When CH$_2$CHCH* → C$_2$H$_2$* + CH$_2$* on Si/NiSi$_2$(111) (Si-terminated substrate, 15.6 added Si/nm²) (1.15 nm² cell) is calculated with rev-vdW-DF2 (remark: the barrier may be too high, as the path starts above the reactants' lowest state; the surface itself rearranges), the r‡(C–C), breaking bond is 2.32 Å, the magnitude of the imaginary vibrational wavenumber at the saddle point, slab kept rigid is 314 cm-1, the q$_{ads}$(TS), net Bader charge is -2.20 e and the change in forward activation energy on including zero-point energy is -0.12 eV.
When CH$_3$CCH$_2$* → CH$_3$C* + CH$_2$* on the Al/Cu-terminated θ-CuAl$_2$(101) surface is calculated with rev-vdW-DF2, the r‡(C–C), breaking bond is 2.35 Å, the magnitude of the imaginary vibrational wavenumber at the saddle point, slab kept rigid is 128 cm-1, the q$_{ads}$(TS), net Bader charge is -2.04 e and the change in forward activation energy on including zero-point energy is -0.09 eV.
When the reaction C2* → 2 C* on Mo/Si-terminated tetragonal MoSi2(110) is calculated with rev-vdW-DF2 (remark: a much lower path may exist), the r‡(C–C), breaking bond is 1.86 Å, the magnitude of the imaginary vibrational wavenumber at the saddle point, slab kept rigid is 300 cm-1, the q$_{ads}$(TS), net Bader charge is -3.19 e and the change in forward activation energy on including zero-point energy is -0.07 eV.
We ran rev-vdW-DF2 on the elementary step CHCHCCCHCHCCH* + * → CHCCHCHCC* + C$_2$H$_2$* on Rh(100) and found that its r‡(C–C), breaking bond is 1.81 Å, its magnitude of the imaginary vibrational wavenumber at the saddle point, slab kept rigid is 392 cm-1, its q$_{ads}$(TS), net Bader charge is -0.96 e and its change in forward activation energy on including zero-point energy is -0.07 eV.
We ran rev-vdW-DF2 on CH$_2$CCHC(CH)O* dissociation into CH$_2$CCHCO* and CH* on the Al/Ru-terminated RuAl(110) surface and found that its r‡(C–C), breaking bond is 1.99 Å, its magnitude of the imaginary vibrational wavenumber at the saddle point, slab kept rigid is 194 cm-1, its q$_{ads}$(TS), net Bader charge is -2.21 e and its change in forward activation energy on including zero-point energy is -0.08 eV.
When scission of a ring bond in cyclo[C(CH)CHCHCHCH]*, yielding CHCHCHCHCCH*, on Ir(100) is calculated with rev-vdW-DF2, the r‡(C–C), breaking bond is 1.97 Å, the magnitude of the imaginary vibrational wavenumber at the saddle point, slab kept rigid is 456 cm-1, the q$_{ads}$(TS), net Bader charge is -0.49 e and the change in forward activation energy on including zero-point energy is -0.06 eV.